DFT results

## Sc at the Σ17 (410)[001] symmetric tilt grain boundary in fcc Cu, replacing Cu, 3.79 solute atoms per nm²
r²SCAN results
shortest Sc-Cu distance: 2.70 Å
Bader charge of the Sc solute: 1.63 e
expansion normal to the boundary, relative to the clean one: 0.18 Å